At the r2SCAN+U level, cobalt orthoborate (Co₃(BO₃)₂) (P2₁2₁2, no. 18) shows a first moment of the normalized cobalt partial phonon density of states of 201 1/cm, a first moment of the normalized boron partial phonon density of states of 880 1/cm and a first moment of the normalized oxygen partial phonon density of states of 503 1/cm.
At the r2SCAN level, α-boron oxide shows a first moment of the normalized boron partial phonon density of states of 906 1/cm and a first moment of the normalized oxygen partial phonon density of states of 587 1/cm.
According to r2SCAN, τ-manganese aluminum has a first moment of the normalized manganese partial phonon density of states of 198 1/cm and a first moment of the normalized aluminum partial phonon density of states of 284 1/cm.
According to r2SCAN, Ge1 Na1 O5 Ta1 (C2/c, no. 15) has a first moment of the normalized sodium partial phonon density of states of 157 1/cm, a first moment of the normalized germanium partial phonon density of states of 305 1/cm, a first moment of the normalized tantalum partial phonon density of states of 176 1/cm and a first moment of the normalized oxygen partial phonon density of states of 461 1/cm.
At the r2SCAN level, zinc nitride (Zn₃N₂) (Ia-3, no. 206) shows an average phonon frequency of 282 1/cm, a Debye characteristic temperature from the first moment of the phonon spectrum of 540 K, a largest phonon band gap of 75 1/cm, a zero-point energy of 52.4 meV atom⁻¹ and a specific heat at constant volume at 298 K of 0.463 J g⁻¹ K⁻¹.
According to r2SCAN, Ca3 Mo1 N3 (Cmcm, no. 63) has an average phonon frequency of 297 1/cm, a Debye characteristic temperature from the first moment of the phonon spectrum of 569 K, a largest phonon band gap of 112 1/cm, a zero-point energy of 55.2 meV atom⁻¹ and a specific heat at constant volume at 298 K of 0.560 J g⁻¹ K⁻¹.
At the r2SCAN level, Al1 Cu2 O4 Sc1 (P-3m1, no. 164) shows a first moment of the normalized copper partial phonon density of states of 160 1/cm, a first moment of the normalized scandium partial phonon density of states of 310 1/cm, a first moment of the normalized aluminum partial phonon density of states of 360 1/cm and a first moment of the normalized oxygen partial phonon density of states of 484 1/cm.
At the r2SCAN+U level, Ba1 Co1 Mn1 O5 Y1 (Cm, no. 8) shows an average phonon frequency of 276 1/cm, a Debye characteristic temperature from the first moment of the phonon spectrum of 530 K, a largest phonon band gap of 0 1/cm, a zero-point energy of 51.4 meV atom⁻¹ and a specific heat at constant volume at 298 K of 0.451 J g⁻¹ K⁻¹.
At the r2SCAN level, Al2 O10 Rb2 Si3 (Fdd2, no. 43) shows a first moment of the normalized rubidium partial phonon density of states of 64 1/cm, a first moment of the normalized aluminum partial phonon density of states of 487 1/cm, a first moment of the normalized silicon partial phonon density of states of 601 1/cm and a first moment of the normalized oxygen partial phonon density of states of 511 1/cm.
According to r2SCAN, La4 N2 S3 (C2/c, no. 15) has a first moment of the normalized lanthanum partial phonon density of states of 123 1/cm, a first moment of the normalized nitrogen partial phonon density of states of 412 1/cm and a first moment of the normalized sulfur partial phonon density of states of 191 1/cm.
At the r2SCAN level, Ge6 La3 N11 (P4bm, no. 100) shows a first moment of the normalized lanthanum partial phonon density of states of 125 1/cm, a first moment of the normalized germanium partial phonon density of states of 283 1/cm and a first moment of the normalized nitrogen partial phonon density of states of 532 1/cm.
At the r2SCAN level, B4 Dy1 Mo1 (Pbam, no. 55) shows a first moment of the normalized dysprosium partial phonon density of states of 141 1/cm, a first moment of the normalized molybdenum partial phonon density of states of 250 1/cm and a first moment of the normalized boron partial phonon density of states of 609 1/cm.
At the r2SCAN level, h-ScRuSi shows a first moment of the normalized scandium partial phonon density of states of 239 1/cm, a first moment of the normalized ruthenium partial phonon density of states of 182 1/cm and a first moment of the normalized silicon partial phonon density of states of 330 1/cm.
According to r2SCAN, Mo1 N3 Y1 (Ama2, no. 40) has a first moment of the normalized yttrium partial phonon density of states of 152 1/cm, a first moment of the normalized molybdenum partial phonon density of states of 269 1/cm and a first moment of the normalized nitrogen partial phonon density of states of 502 1/cm.
According to r2SCAN, Rb4(O2)3 (P1) has a first moment of the normalized rubidium partial phonon density of states of 76 1/cm and a first moment of the normalized oxygen partial phonon density of states of 273 1/cm.
According to r2SCAN, Ir1 O6 Sc2 (P4₂/mnm, no. 136) has a first moment of the normalized scandium partial phonon density of states of 255 1/cm, a first moment of the normalized iridium partial phonon density of states of 205 1/cm and a first moment of the normalized oxygen partial phonon density of states of 438 1/cm.
At the r2SCAN+rVV10 level, KNdTe2 (R-3m) shows a first moment of the normalized potassium partial phonon density of states of 113 1/cm, a first moment of the normalized neodymium partial phonon density of states of 97 1/cm and a first moment of the normalized tellurium partial phonon density of states of 93 1/cm.
At the r2SCAN level, Hf5Ga2C3 (R-3m) shows a first moment of the normalized hafnium partial phonon density of states of 150 1/cm, a first moment of the normalized gallium partial phonon density of states of 127 1/cm and a first moment of the normalized carbon partial phonon density of states of 581 1/cm.
According to r2SCAN, Ag1 Ba4 Cu1 O6 (Cmcm, no. 63) has a first moment of the normalized silver partial phonon density of states of 131 1/cm, a first moment of the normalized barium partial phonon density of states of 105 1/cm, a first moment of the normalized copper partial phonon density of states of 264 1/cm and a first moment of the normalized oxygen partial phonon density of states of 330 1/cm.
According to r2SCAN+U, Ni3 O8 Zn2 (P6₃mc, no. 186) has a first moment of the normalized zinc partial phonon density of states of 193 1/cm, a first moment of the normalized nickel partial phonon density of states of 364 1/cm and a first moment of the normalized oxygen partial phonon density of states of 499 1/cm.
At the r2SCAN+rVV10 level, Ba1 Pd1 Se2 (Cmcm, no. 63) shows a first moment of the normalized barium partial phonon density of states of 75 1/cm, a first moment of the normalized palladium partial phonon density of states of 140 1/cm and a first moment of the normalized selenium partial phonon density of states of 137 1/cm.
At the r2SCAN level, Lu1 O4 Y1 (Cm, no. 8) shows a first moment of the normalized lutetium partial phonon density of states of 141 1/cm, a first moment of the normalized yttrium partial phonon density of states of 205 1/cm and a first moment of the normalized oxygen partial phonon density of states of 429 1/cm.
At the r2SCAN+U level, pyrochlore Tl₂Mn₂O₇ shows an average phonon frequency of 350 1/cm, a Debye characteristic temperature from the first moment of the phonon spectrum of 671 K, a largest phonon band gap of 0 1/cm, a zero-point energy of 65.0 meV atom⁻¹ and a specific heat at constant volume at 298 K of 0.335 J g⁻¹ K⁻¹.
At the r2SCAN level, Ag2MnSnS4 (Pmn21) shows a first moment of the normalized silver partial phonon density of states of 67 1/cm, a first moment of the normalized manganese partial phonon density of states of 156 1/cm, a first moment of the normalized tin partial phonon density of states of 141 1/cm and a first moment of the normalized sulfur partial phonon density of states of 241 1/cm.
At the r2SCAN level, O19 Os4 Sr7 (C2/m, no. 12) shows a first moment of the normalized strontium partial phonon density of states of 122 1/cm, a first moment of the normalized osmium partial phonon density of states of 196 1/cm and a first moment of the normalized oxygen partial phonon density of states of 406 1/cm.
According to r2SCAN+U, Ca5 Mn1 O6 (C2/m, no. 12) has a first moment of the normalized calcium partial phonon density of states of 247 1/cm, a first moment of the normalized manganese partial phonon density of states of 151 1/cm and a first moment of the normalized oxygen partial phonon density of states of 349 1/cm.
According to r2SCAN, Ca10 F2 O24 P3 V3 (P-6, no. 174) has a first moment of the normalized calcium partial phonon density of states of 207 1/cm, a first moment of the normalized vanadium partial phonon density of states of 434 1/cm, a first moment of the normalized phosphorus partial phonon density of states of 642 1/cm, a first moment of the normalized oxygen partial phonon density of states of 461 1/cm and a first moment of the normalized fluorine partial phonon density of states of 222 1/cm.
At the r2SCAN level, B2 Ca2 O6 Zn1 (C2/m, no. 12) shows a first moment of the normalized calcium partial phonon density of states of 198 1/cm, a first moment of the normalized zinc partial phonon density of states of 174 1/cm, a first moment of the normalized boron partial phonon density of states of 904 1/cm and a first moment of the normalized oxygen partial phonon density of states of 469 1/cm.
According to r2SCAN+rVV10, Ba6 S2 Se3 Te1 (C2/m, no. 12) has a first moment of the normalized barium partial phonon density of states of 86 1/cm, a first moment of the normalized tellurium partial phonon density of states of 95 1/cm, a first moment of the normalized selenium partial phonon density of states of 109 1/cm and a first moment of the normalized sulfur partial phonon density of states of 161 1/cm.
At the r2SCAN level, Co2FeGa (Fm-3m) shows a first moment of the normalized cobalt partial phonon density of states of 222 1/cm, a first moment of the normalized iron partial phonon density of states of 228 1/cm and a first moment of the normalized gallium partial phonon density of states of 198 1/cm.
At the r2SCAN level, As6 Ba1 Pt4 (C2/c, no. 15) shows a first moment of the normalized barium partial phonon density of states of 93 1/cm, a first moment of the normalized platinum partial phonon density of states of 125 1/cm and a first moment of the normalized arsenic partial phonon density of states of 208 1/cm.
At the r2SCAN level, Ba4 O6 Rh1 (R-3c, no. 167) shows a first moment of the normalized barium partial phonon density of states of 103 1/cm, a first moment of the normalized rhodium partial phonon density of states of 232 1/cm and a first moment of the normalized oxygen partial phonon density of states of 329 1/cm.